| Compound | Symmetry | System | Theory | Remark | Result |
|---|---|---|---|---|---|
| La3Zn2Sn2 | Immm, #71 | - | TM | - | near-Fermi-level density of states (DOS, window half-width ≈ 0.4 eV) 0.873 states/eV per atom |
| Cu2GaS3 | Cm, #8 | - | PBEsol | - | near-Fermi-level density of states (DOS, window half-width ≈ 0.4 eV) 0.476 states/eV per atom; maximum phonon frequency at Γ (simulation cell) 362.8 cm-1 |
| HfTiZr6Pd4 | I4mm, #107 | - | TM | - | near-Fermi-level density of states (DOS, window half-width ≈ 0.4 eV) 0.745 states/eV per atom; enthalpy of mixing ΔH_mix from the P4mm end members HfZr3Pd2 and TiZr3Pd2 3.659 meV atom⁻¹ |
| Cd2GeSn3Se6 | C2/m, #12 | - | HSE06 | - | near-Fermi-level density of states (DOS, window half-width ≈ 0.4 eV) 0.102 states/eV per atom |
| SrCa2LaNi | P4/mmm, #123 | - | HSE06 | - | near-Fermi-level density of states (DOS, window half-width ≈ 0.4 eV) 0.711 states/eV per atom |
| Sc3Hf2ZrIr6 | C2/m, #12 | - | N12 | - | near-Fermi-level density of states (DOS, window half-width ≈ 0.4 eV) 0.581 states/eV per atom |
| MnAlIn | Imma, #74 | - | HSE03 | not the ground state | near-Fermi-level density of states (DOS, window half-width ≈ 0.4 eV) 0.410 states/eV per atom; near-EF spin polarization -13.62 %; GH 34.54 GPa; Young's modulus (Voigt–Reuss–Hill average) 84.30 GPa; maximum phonon frequency at Γ (simulation cell) 281.5 cm-1; largest local spin magnetic moment μ_spin 3.955 μB |
| BaCaMg2Au4Sn2 | C222, #21 | - | TPSS | - | near-Fermi-level density of states (DOS, window half-width ≈ 0.4 eV) 0.498 states/eV per atom |
| Hf2Ge | I4/mcm, #140 | - | optB88-vdW | - | near-Fermi-level density of states (DOS, window half-width ≈ 0.4 eV) 0.409 states/eV per atom |
| LaCo2Ge2 | I4/mmm, #139 | - | r2SCAN+rVV10 | - | near-Fermi-level density of states (DOS, window half-width ≈ 0.4 eV) 0.748 states/eV per atom |
| B2 LuZn | Pm-3m | - | r2SCAN | - | near-Fermi-level density of states (DOS, window half-width ≈ 0.4 eV) 0.623 states/eV per atom; maximum phonon frequency at Γ (simulation cell) 144.0 cm-1 |
| Nb2VMn3 | P4/mmm, #123 | - | r2SCAN | - | near-Fermi-level density of states (DOS, window half-width ≈ 0.4 eV) 0.391 states/eV per atom |
| Fe2RuCo3Ga6 | C2/m, #12 | - | PBEsol | - | near-Fermi-level density of states (DOS, window half-width ≈ 0.4 eV) 0.891 states/eV per atom; GH 97.92 GPa; Young's modulus (Voigt–Reuss–Hill average) 253.2 GPa; maximum phonon frequency at Γ (simulation cell) 311.8 cm-1; largest local spin magnetic moment μ_spin 0.170 μB; νH 0.293 |
| V3PdCu | Fmm2 | - | r2SCAN+SOC | - | near-Fermi-level density of states (DOS, window half-width ≈ 0.4 eV) 0.874 states/eV per atom |
| WSi5C6 | P3m1, #156 | - | WC | - | near-Fermi-level density of states (DOS, window half-width ≈ 0.4 eV) 0.179 states/eV per atom |
| Ca2Y6Ga3Si | I4mm, #107 | - | r2SCAN+SOC | - | near-Fermi-level density of states (DOS, window half-width ≈ 0.4 eV) 0.777 states/eV per atom |
| MgTi2O4 | Fd-3m, #227 | +2% [001] uniaxial strain | HSE06 | - | near-Fermi-level density of states (DOS, window half-width ≈ 0.4 eV) 0.338 states/eV per atom; strain energy per atom 1.876 meV atom⁻¹; uniaxial stress (tension positive) 2.893 GPa |
| antiperovskite La3AlC | - | - | r2SCAN | - | near-Fermi-level density of states (DOS, window half-width ≈ 0.4 eV) 0.675 states/eV per atom; GH 38.28 GPa; Young's modulus (Voigt–Reuss–Hill average) 94.18 GPa; c11 111.6 GPa; c12 31.45 GPa; c44 37.13 GPa |
| CaHf2Ir2 | Fmmm, #69 | - | LDA | - | near-Fermi-level density of states (DOS, window half-width ≈ 0.4 eV) 0.608 states/eV per atom |
| Sr2Au2ZnSi5 | Amm2, #38 | - | PBEsol | - | near-Fermi-level density of states (DOS, window half-width ≈ 0.4 eV) 0.332 states/eV per atom; GH 35.99 GPa; Young's modulus (Voigt–Reuss–Hill average) 94.38 GPa; maximum phonon frequency at Γ (simulation cell) 350.0 cm-1; νH 0.311; polycrystalline longitudinal sound velocity 4.433 km/s |
| La3Bi6SbAs2 | C2/m | - | r2SCAN | - | near-Fermi-level density of states (DOS, window half-width ≈ 0.4 eV) 0.545 states/eV per atom; maximum phonon frequency at Γ (simulation cell) 132.1 cm-1; enthalpy of mixing ΔH_mix from the P4/mmm end members LaBi2Sb and LaBi2As 0.620 meV atom⁻¹ |
| ordered Ba0.5Sr0.25Ca0.25 | Imm2, #44 | - | optB88-vdW | - | near-Fermi-level density of states (DOS, window half-width ≈ 0.4 eV) 1.402 states/eV per atom |
| Sc3HfZr2Ni6 | C2/m, #12 | +1% (001) biaxial strain | vdW-DF3-opt1 | - | near-Fermi-level density of states (DOS, window half-width ≈ 0.4 eV) 0.888 states/eV per atom |
| Ti2Bi5O12 | C2/m | - | r2SCAN | - | near-Fermi-level density of states (DOS, window half-width ≈ 0.4 eV) 0.159 states/eV per atom |